Calculations on the point defect Cuᵢ in InP (indium phosphide) (net charge +1 e) with HSE (remark: rough, as it relaxed to another structure than r2SCAN's; that move may be an artifact of one k-point) yield a smallest eigenvalue of the on-site force-constant matrix of Cu of 1.1 eV/Å², a Cu self-force constant in the principal direction of intermediate stiffness of 1.1 eV/Å² and a largest eigenvalue of the on-site force-constant matrix of Cu of 1.2 eV/Å². With HSE, we obtain for the point defect Cu_{Ge} in Ge (germanium) (net charge -3 e) (remark: from a small supercell, whose images affect the defect strongly) an isotropic on-site force constant of Cu of 9.3 eV/Å². Calculations on the point defect Cuᵢ in InAs (indium arsenide) (net charge +1 e) with GGA-PBEsol (remark: the host's gap nearly or wholly closes in this functional) yield a smallest eigenvalue of the on-site force-constant matrix of Cu of 0.8 eV/Å², a Cu self-force constant in the principal direction of intermediate stiffness of 3.7 eV/Å² and a largest eigenvalue of the on-site force-constant matrix of Cu of 3.7 eV/Å². With r²SCAN, we obtain for the point defect Cuᵢ in bixbyite indium oxide (net charge +1 e) (remark: rough, as an atom is too loosely held to be harmonic) a smallest eigenvalue of the on-site force-constant matrix of Cu of 4.1 eV/Å², a Cu self-force constant in the principal direction of intermediate stiffness of 4.1 eV/Å² and a largest eigenvalue of the on-site force-constant matrix of Cu of 6.2 eV/Å².